DFT results

compound	symmetry	case	theory	remark	result
Hf2Nb2Zn	I4/mmm	(101) surface, 9.8 Å film	MS-B86bl	-	electronic DOS in a window of about ±0.2 eV centered on the Fermi energy 1.240 states/eV per atom
orthorhombic Y6PdCu5(010) slab	Cmmm	film 14.6 angstroms in thickness	r2SCAN	-	electronic DOS in a window of about ±0.2 eV centered on the Fermi energy 0.722 states/eV per atom
HfRuCoAl	F-43m	(110) surface, 4.3 Å film	HSE06	doubtful	electronic DOS in a window of about ±0.2 eV centered on the Fermi energy 0.496 states/eV per atom
Co3PtCu3	R3m	(11-20) surface, 6.4 Å film	vdW-DF2	-	electronic DOS in a window of about ±0.2 eV centered on the Fermi energy 1.025 states/eV per atom; spin polarisation in the vicinity of the Fermi level -66.74 %; highest spin magnetic moment among all atomic sites 1.861 μB
monoclinic Ba2Mg6In(100) slab	C2/m	film 21.2 angstroms in thickness	optB88-vdW	doubtful	electronic DOS in a window of about ±0.2 eV centered on the Fermi energy 0.576 states/eV per atom
tetragonal Zr2ZnAl(100) slab	I4/mmm	film 6.4 angstroms in thickness	HSE06	-	electronic DOS in a window of about ±0.2 eV centered on the Fermi energy 0.682 states/eV per atom
ScZrS	P4/nmm	(100) surface, 7.2 Å film	r2SCAN	-	electronic DOS in a window of about ±0.2 eV centered on the Fermi energy 1.063 states/eV per atom
IrCo	P-6m2	(11-20) surface, 6.6 Å film	r2SCAN	-	electronic DOS in a window of about ±0.2 eV centered on the Fermi energy 0.889 states/eV per atom; spin polarisation in the vicinity of the Fermi level -27.24 %; highest spin magnetic moment among all atomic sites 2.240 μB
orthorhombic Ni2InTe(100) slab	Pbcm	film 7.9 angstroms in thickness	r2SCAN	doubtful	electronic DOS in a window of about ±0.2 eV centered on the Fermi energy 0.641 states/eV per atom
CaRuSn	P4/nmm	(100) surface, 13.5 Å film	LDA	-	electronic DOS in a window of about ±0.2 eV centered on the Fermi energy 0.634 states/eV per atom
rhombohedral SrMgAuAg(11-20) slab	R3m	film 9.4 angstroms in thickness	HSE06	-	electronic DOS in a window of about ±0.2 eV centered on the Fermi energy 0.389 states/eV per atom
rhombohedral KZrTe2	R3m	-	HSE06	-	electronic DOS in a window of about ±0.2 eV centered on the Fermi energy 0.499 states/eV per atom; average vF 4.595 10⁵ m/s
orthorhombic MnCo2(001) slab	Cmcm	film 7.8 angstroms in thickness	vdW-DF2	-	electronic DOS in a window of about ±0.2 eV centered on the Fermi energy 1.598 states/eV per atom; spin polarisation in the vicinity of the Fermi level 1.98 %; highest spin magnetic moment among all atomic sites 1.573 μB
NiWP2	P63/mmc	(10-10) surface, 8.6 Å film	PBEsol	-	electronic DOS in a window of about ±0.2 eV centered on the Fermi energy 0.567 states/eV per atom
tetragonal BaPd2Ag4(100) slab	I4/mmm	film 3.5 angstroms in thickness	r2SCAN	-	electronic DOS in a window of about ±0.2 eV centered on the Fermi energy 0.678 states/eV per atom
trigonal Ti4CP2N(11-20) slab	P-3m1	film 7.8 angstroms in thickness	HSE06	-	electronic DOS in a window of about ±0.2 eV centered on the Fermi energy 0.294 states/eV per atom
orthorhombic In2BiTe(110) slab	Cmcm	film 9.1 angstroms in thickness	LDA	-	electronic DOS in a window of about ±0.2 eV centered on the Fermi energy 0.333 states/eV per atom
tetragonal Sc3AuGa2(110) slab	P4/mmm	film 4.8 angstroms in thickness	LDA	doubtful	electronic DOS in a window of about ±0.2 eV centered on the Fermi energy 1.239 states/eV per atom
Nb5GaSn2	C2/c	(001) surface, 11.5 Å film	r2SCAN	-	electronic DOS in a window of about ±0.2 eV centered on the Fermi energy 0.658 states/eV per atom
La3Ni3Ge2	-	(001) film, about 8 Å thick (on the ordered crystal's own axes)	r2SCAN	-	electronic DOS in a window of about ±0.2 eV centered on the Fermi energy 0.884 states/eV per atom
WMoRu6	P-3m1	(0001) surface, 8.6 Å film	PBEsol	-	electronic DOS in a window of about ±0.2 eV centered on the Fermi energy 1.006 states/eV per atom
cubic Rb2WBr6	Fm-3m	-	MS-PBEl	-	electronic DOS in a window of about ±0.2 eV centered on the Fermi energy 1.255 states/eV per atom
SrLa2Sn2	P4/mbm	(100) surface, 13.5 Å film	AM05	-	electronic DOS in a window of about ±0.2 eV centered on the Fermi energy 0.884 states/eV per atom
tetragonal CeCoGe3(100) slab	I4mm	film 4.3 angstroms in thickness	PBEsol	-	electronic DOS in a window of about ±0.2 eV centered on the Fermi energy 1.264 states/eV per atom